Computed values

1. the reaction COOH* → CO* + OH* on Si/Ti-terminated C54-TiSi2(131) (axes a < b < c): optB88-vdW//rev-vdW-DF2 (remark: the same calculation in rev-vdW-DF2 missed its lab check) activation energy from the adsorbed reactant 0.43 eV
2. bare Ga2O3(010) in its β phase, ordered monolayer of the carboxylic acid C5H10O2 (R-COOH → RCOO* + H*, R = butyl, H* on a surface anion), 4.37 molecules/nm², 3 per cell: optB88-vdW on rev-vdW-DF2 geometries (remark: not checked against measurements; the uncoated surface has a lower, rebuilt form) reaction energy per molecule relative to the uncoated surface and gas-phase molecules (negative = favorable) -2.87 eV